r²SCAN run on vacancy-compensated Ca-doped Pca2₁ HfO2, Ca on 6.25% of cation sites and vacancies on 3.12% of O sites, (001) epitaxial film, 0% biaxial strain, alloy modeled by one Hf30Ca2O62 SQS (remark: not checked against measurements) finished: lattice parameter a = 5.257 Å, cell parameter b = 5.034 Å, c = 5.100 Å
binary-encounter-Bethe (BEB) theory on Hartree-Fock orbitals with an ωB97M-V threshold run on gaseous Zn(OH)(dmap), name: (1-dimethylamino-2-propoxo)(hydroxo)zinc (remark: not checked against measurements) finished: maximum total electron ionization cross section σ_max = 20.2 Å², peak position of the electron-impact ionization cross section = 87 eV
TASK on r2SCAN geometries run on Hf-doped SnO2 (P42/mnm, 2.08% of Sn sites substituted, 5.7×10²⁰ cm⁻³), periodic charge-neutral doping, pristine r2SCAN lattice constants, SOC not included (remark: not checked against measurements) finished: VBM energy of the doped crystal relative to the pristine VBM, after alignment at the host cores = -0.001 eV, unfolded weight at the valence band edge Ev = 100 %, Hf-projected weight of the valence-band edge = 0.0 %, EC(doped) − EC(undoped) with the host cores aligned = 0.079 eV, unfolded weight at the conduction band edge Ec = 98 %, projection of the CBM state onto Hf = 0.4 %
r2SCAN with semicore states run on In-Ga-Zn oxide (amorphous, 3:1:1 metal atomic ratio), In atom (bonded to 5 O at 2.10 to 2.24 Å), defect-free quenched configuration #4 (remark: such values missed their lab check, which had only other elements; a learned potential made the glass) finished: ¹¹⁵In nuclear quadrupole coupling constant (C_Q) = 185 MHz
r2SCAN+rVV10 run on clean Ge(100)-p(2×2) with buckled dimers, GeCl4 adsorbed, slab cell with a surface area of 1.28 nm² finished: molecular adsorption energy (negative if bound) = -0.47 eV
scalar-relativistic MP2 run on pair of neutral Ca and Rb atoms in vacuum, lowest-lying state found, classical elastic scattering, repulsive part of the interaction, vs. relative kinetic energy (remark: not checked against measurements) finished: momentum-transport cross section for collisions at 100 eV = 4.54 Å², momentum-transport cross section for collisions at 300 eV = 2.58 Å², momentum-transport cross section for collisions at 1000 eV = 1.24 Å²
HSE06-D3(BJ)//r2SCAN+rVV10 run on unmodified (-111) face of monoclinic-phase ZrO2, reaction Zr* + Hhfac(g) → Zr(hfac)* + H* (on O) at a top Zr atom (originally bonded to 6 O), A = 1.33 nm² per surface cell (remark: not checked against measurements) finished: energy change on ligand uptake = -2.89 eV
r2SCAN+rVV10//rev-vdW-DF2 run on acac(ads) + HCOOH(ads) → Hacac(ads) + HCOO(ads) on Ru(10-11), Hacac: acetylacetone (enol), acac: acetylacetonate (remark: the same calculation in rev-vdW-DF2 missed its lab check) finished: E_act vs. separately adsorbed reactants = 0.59 eV
r²SCAN run on twin boundary on (41-52) in WC-type MoP (remark: not checked against measurements) finished: W_sep = 2.89 J/m2
ωB97X-D3(BJ) run on gaseous HOI, name: hypoiodous acid finished: harmonic vibrational wavenumber (mode 1 of 3, in increasing order) = 632 1/cm, harmonic vibrational wavenumber (mode 2 of 3, in increasing order) = 1107 1/cm, harmonic vibrational wavenumber (mode 3 of 3, in increasing order) = 3852 1/cm
r²SCAN run on amorphous InGaZnO4 generated with a cooling rate of 3 K/ps, O atom (bonded to 2 In and 1 Ga; to 2 In, 1 Ga and 1 Zn without the defect; 2.46 Å from the defect) at an O vacancy holding one H (charge +1; as H on metal; the missing O was bonded to 2 In, 1 Ga and 1 Zn; nearest metals In at 2.1 Å, Zn at 2.2 Å, Ga at 2.2 Å, In at 2.8 Å and Ga at 3.3 Å) (remark: such values missed their lab check; a learned potential made the glass; includes a lasting rearrangement of the glass) finished: oxygen-17 quadrupolar coupling C_Q = -3.21 MHz, quadrupole asymmetry parameter η = 0.83
PBE0-D3(BJ)/SMD//B3LYP-D4 with 12 explicit outer waters run on displacement of H2O from [In(NH3)3(H2O)3]³⁺ by NH3 to form [In(NH3)4(H2O)2]³⁺ in aqueous solution (remark: the same calculation in ωB97M-V/SMD missed its lab check; the method's mean absolute error on like measurements is 2.2 log units) finished: decadic logarithm of the complexation constant at 25 °C = 5.0